Simulation summary

B-Ta2O5, Co substitutional on Ta by r²SCAN => Bader charge of the Co atom (defect charge +5) 1.74 e, Bader charge of the Co atom (defect charge 0) 1.78 e, Bader charge of the Co atom (defect charge -3) 1.47 e